A N atom occupying an O lattice site in triclinic CaGe<sub>2</sub>O<sub>5</sub> (site 2i at 0.38 0.23 0.07) was studied in r2SCAN with HSE06 band edges, where its trap level E<sub>t</sub> − E<sub>v</sub> (3+/2+) equals 0.61 eV, its trap depth E<sub>c</sub> − E<sub>t</sub> (3+/2+) equals 4.02 eV, its trap level E<sub>t</sub> − E<sub>v</sub> (0/-) equals 2.02 eV and its trap depth E<sub>c</sub> − E<sub>t</sub> (0/-) equals 2.61 eV. The Ag vacancy in AgIn<sub>3</sub>P<sub>2</sub>Se<sub>2</sub> (P-4m2) was studied in HSE06, where its trap level E<sub>t</sub> − E<sub>v</sub> (0/-) equals 0.07 eV and its trap depth E<sub>c</sub> − E<sub>t</sub> (0/-) equals 0.88 eV. Interstitial H in zircon-type LuVO4 (I41/amd) was studied in r2SCAN with HSE06 band edges, where its trap level E<sub>t</sub> − E<sub>v</sub> (+/0) equals 3.53 eV and its trap depth E<sub>c</sub> − E<sub>t</sub> (+/0) equals 0.95 eV. Within HSE06, the H interstitial in Ag<sub>2</sub>SiTe<sub>4</sub>Zn (I-4) is found to have a trap level E<sub>t</sub> − E<sub>v</sub> (+/-) of 0.63 eV and a trap depth E<sub>c</sub> − E<sub>t</sub> (+/-) of 0.93 eV. Within PBE0, La on Ca's site next to O on F's site in CaF2 (Fm-3m) (remark: the host may rearrange around La_Ca–O_F(+2)) is found to have a trap level E<sub>t</sub> − E<sub>v</sub> (2+/+) of 2.03 eV. Within HSE06, the Be vacancy in ordered BeSe<sub>0.5</sub>S<sub>0.5</sub> (I-42d) (remark: further charges may be stable) is found to have a trap level E<sub>t</sub> − E<sub>v</sub> (-/2-) of 1.44 eV and a trap depth E<sub>c</sub> − E<sub>t</sub> (-/2-) of 2.26 eV. The H interstitial in GeO<sub>4</sub>Ti (Cmmm) was studied in r2SCAN with HSE06 band edges (remark: further charges may be stable), where its trap level E<sub>t</sub> − E<sub>v</sub> (+/0) equals 2.79 eV and its trap depth E<sub>c</sub> − E<sub>t</sub> (+/0) equals 0.11 eV. Within r2SCAN with HSE06 band edges, an Al atom occupying a Si lattice site in stetindite (CeO<sub>4</sub>Si) is found to have a trap level E<sub>t</sub> − E<sub>v</sub> (0/-) of 0.44 eV and a trap depth E<sub>c</sub> − E<sub>t</sub> (0/-) of 2.74 eV. Zn vacancy in La2MgZnTe5 (Cmc21) was studied in HSE06, where its trap level E<sub>t</sub> − E<sub>v</sub> (0/2-) equals 0.47 eV and its trap depth E<sub>c</sub> − E<sub>t</sub> (0/2-) equals 0.90 eV. The Si vacancy in ordered Ba<sub>1.5</sub>Ca<sub>0.5</sub>Si (Ibam) was studied in r2SCAN with HSE06 band edges (remark: further charges may be stable), where its trap level E<sub>t</sub> − E<sub>v</sub> (2+/+) equals 0.14 eV and its trap depth E<sub>c</sub> − E<sub>t</sub> (2+/+) equals 0.20 eV. The As vacancy in chalcopyrite As<sub>2</sub>CdSn was studied in HSE06, where its trap level E<sub>t</sub> − E<sub>v</sub> (+/0) equals 0.28 eV and its trap depth E<sub>c</sub> − E<sub>t</sub> (+/0) equals 0.00 eV. Within HSE06, a Si atom occupying a Sb lattice site in rhombohedral double perovskite Ba<sub>2</sub>BiO<sub>6</sub>Sb is found to have a trap level E<sub>t</sub> − E<sub>v</sub> (+/-) of 0.66 eV and a trap depth E<sub>c</sub> − E<sub>t</sub> (+/-) of 2.20 eV. Within r2SCAN, a Ga atom occupying a Mg lattice site complexed with a N atom occupying an O lattice site in MgO is found to have a trap level E<sub>t</sub> − E<sub>v</sub> (2+/+) of -0.24 eV, a trap level E<sub>t</sub> − E<sub>v</sub> (+/0) of 0.90 eV and a trap level E<sub>t</sub> − E<sub>v</sub> (0/2-) of 5.57 eV. Te vacancy in Bi3(TeO6)(BO3) (P63) was studied in r2SCAN with HSE06 band edges, where its trap level E<sub>t</sub> − E<sub>v</sub> (4+/3+) equals 0.85 eV, its trap depth E<sub>c</sub> − E<sub>t</sub> (4+/3+) equals 3.17 eV, its trap level E<sub>t</sub> − E<sub>v</sub> (-/2-) equals 1.56 eV, its trap depth E<sub>c</sub> − E<sub>t</sub> (-/2-) equals 2.47 eV, its trap level E<sub>t</sub> − E<sub>v</sub> (2-/4-) equals 1.80 eV and its trap depth E<sub>c</sub> − E<sub>t</sub> (2-/4-) equals 2.23 eV. Within r2SCAN with HSE06 band edges, the Sr vacancy in ordered Sr<sub>0.25</sub>Ca<sub>0.75</sub>O (Pm-3m) (remark: further charges may be stable) is found to have a trap level E<sub>t</sub> − E<sub>v</sub> (-/2-) of 1.55 eV and a trap depth E<sub>c</sub> − E<sub>t</sub> (-/2-) of 3.48 eV. O vacancy in CaSnO3 (Pnma) (site 8d at 0.2 0.55 0.7) was studied in DD-RSH-CAM, where its trap level E<sub>t</sub> − E<sub>v</sub> (2+/+) equals 3.94 eV, its trap depth E<sub>c</sub> − E<sub>t</sub> (2+/+) equals 1.55 eV, its trap level E<sub>t</sub> − E<sub>v</sub> (+/0) equals 4.06 eV and its trap depth E<sub>c</sub> − E<sub>t</sub> (+/0) equals 1.43 eV.